| formula | symmetry | functional | remark | result |
|---|---|---|---|---|
| FePdB2 | I-4m2 | r2SCAN | doubtful: it includes the strain energy of another functional's geometry | formation energy per atom -0.06 eV/atom |
| PbLa2ZrO6 | P21/c | SevenNet-0+D3(BJ) (machine-learned potential) | - | lowest optical phonon frequency at Γ (imaginary shown as negative) -51.77 cm-1 |